Calculated properties

When orthorhombic C2GaTi4 (Cmcm) is calculated with r²SCAN, the adsorption energy of H less that of N by r2SCAN is 1.43 eV.